{"compound": "an O vacancy near the interface of amorphous SiO2 on amorphous InGaZnO4 (model 2)", "system": "0.4 Å into the amorphous SiO2 from interface 1, total charge +1, reaction: H in the O vacancy → the vacancy + H on a nearby anion", "method": "DFT (r2SCAN)", "remark": "one path at one site in one model; may include a change elsewhere in the stack; the products have a lower arrangement; not checked against measurements", "Ea,rev [eV]": 0.91, "ΔE = E_final − E_initial [eV]": 2.28}